Pd2GeSi [Pmc21], (010) surface, 18.5 Å film by GGA-PBEsol => γ<sub>surf</sub> 1.77 J m⁻²
SnGeSe2 [Pmc21], sheet, 5 layers by rSCAN (remark: doubtful) => ionization potential 5.14 eV
Al3 As6 Ga1 In2 [No. 12], neutral missing In atom (VIn), supercell size: 36 atoms, reference: pure elements by PBE+D4 (remark: doubtful: it includes the strain energy of another functional's geometry) => ΔE<sub>f</sub> 1.42 eV
Ag2As2S3TeSe2 [Cm] by PET-OMat-S (machine-learned potential) => atomic volume 27.9 A^3/atom